First-principles data

ScMgCo4B4 in P4/mmm, #123
functional: r2SCAN meta-GGA
G-modulus: 120 GPa
modulus of elasticity: 297 GPa

dolerophanite (copper oxysulfate)
functional: r²SCAN+U
G-modulus: 23 GPa
modulus of elasticity: 62 GPa

MgNb8Mo7O32 in Cm, #8
functional: r²SCAN+U
G-modulus: 77 GPa
modulus of elasticity: 203 GPa

stannite copper magnesium tin sulfide
functional: r²SCAN+rVV10
G-modulus: 26 GPa
modulus of elasticity: 69 GPa

ZrSiTe in P4/nmm
functional: r²SCAN+D4
G-modulus: 41 GPa
modulus of elasticity: 95 GPa

BaPd(NO2)4·H2O in P21/c, #14
functional: r2SCAN meta-GGA
G-modulus: 14 GPa
modulus of elasticity: 35 GPa

MgMnTi(PO4)3 in Cc
functional: r²SCAN+U
G-modulus: 47 GPa
modulus of elasticity: 127 GPa

MgHgSn2P4 in I-4, #82
functional: r²SCAN+rVV10
G-modulus: 30 GPa
modulus of elasticity: 79 GPa

Sc6Mg2O in Fm-3m
functional: r2SCAN meta-GGA
G-modulus: 44 GPa
modulus of elasticity: 107 GPa

NaYZnWO6 in P21
functional: r2SCAN meta-GGA
G-modulus: 59 GPa
modulus of elasticity: 155 GPa

Na2GeS3 in P21/c, #14
functional: r2SCAN meta-GGA
G-modulus: 13 GPa
modulus of elasticity: 32 GPa

NbBr4Cl in P-1, #2
functional: r²SCAN+rVV10
G-modulus: 7 GPa
modulus of elasticity: 18 GPa